r2SCAN gives B₃P (Pa3̄, #205) a shear modulus of 97 GPa and a Young's modulus of 239 GPa. r2SCAN+rVV10 gives Zr5Te4 (I4/m) a shear modulus of 37 GPa and a Young's modulus of 95 GPa. r2SCAN predicts that Bi₇BePd₁₅Ni (P1, #1) has a shear modulus of 22 GPa and a Young's modulus of 62 GPa. r2SCAN+D4 gives HTeO3 (Pna21) a shear modulus of 35 GPa and a Young's modulus of 83 GPa. r2SCAN predicts that CoHf29N40 (C2/m) has a shear modulus of 120 GPa and a Young's modulus of 301 GPa. r2SCAN predicts that YHf2B6 (P6/mmm) has a shear modulus of 221 GPa and a Young's modulus of 499 GPa. r2SCAN predicts that Ga₂Ca₃ (P4₂/mnm, #136) has a shear modulus of 21 GPa and a Young's modulus of 53 GPa. r2SCAN predicts that Sn₄Fe (P4/mmm, #123) has a shear modulus of 37 GPa and a Young's modulus of 92 GPa. r2SCAN predicts that Zr₄HgN₃ (R3̄m, #166) has a shear modulus of 95 GPa and a Young's modulus of 243 GPa. r2SCAN+rVV10 gives Al₃AcTe₆ (P4/ncc, #130) a shear modulus of 18 GPa and a Young's modulus of 44 GPa. r2SCAN predicts that Pt₂Ni₃Co (P2/m, #10) has a shear modulus of 96 GPa and a Young's modulus of 250 GPa. PBEsol gives TcTiZr (P3m1, #156) a shear modulus of 58 GPa and a Young's modulus of 155 GPa. r2SCAN gives CaNaSb (F4̄3m, #216) a shear modulus of 19 GPa and a Young's modulus of 46 GPa. r2SCAN predicts that Zr₂Ge₂As (Amm2, #38) has a shear modulus of 70 GPa and a Young's modulus of 173 GPa. r2SCAN+rVV10 gives PbY2ThTe6 (C2/m) a shear modulus of 15 GPa and a Young's modulus of 39 GPa. r2SCAN gives V₄Cr₂N₇ (P6̄m2, #187) a shear modulus of 269 GPa and a Young's modulus of 632 GPa. r2SCAN gives Ti₉Si₁₂Se₂S (F222, #22) a shear modulus of 97 GPa and a Young's modulus of 234 GPa. r2SCAN+rVV10 predicts that Ca3SiO (C2/c) has a shear modulus of 23 GPa and a Young's modulus of 57 GPa. r2SCAN gives WTa₃₅N₁₈ (Cm, #8) a shear modulus of 157 GPa and a Young's modulus of 402 GPa. r2SCAN predicts that CuInTiS3 (Cmcm) has a shear modulus of 26 GPa and a Young's modulus of 64 GPa. r2SCAN+rVV10 gives Sc₆Ge₇Br (Cmcm, #63) a shear modulus of 53 GPa and a Young's modulus of 129 GPa. r2SCAN gives Al₃BC (Ibca, #73) a shear modulus of 127 GPa and a Young's modulus of 295 GPa. r2SCAN predicts that WLiNaO₄ (P4₁22, #91) has a shear modulus of 29 GPa and a Young's modulus of 75 GPa. r2SCAN+rVV10 predicts that In₂CdSe₃S (R3̄m, #166) has a shear modulus of 20 GPa and a Young's modulus of 54 GPa.